According to HSE06, monoclinic Ga3InO6 [Cm] has a volume of 11.4 A^3/atom.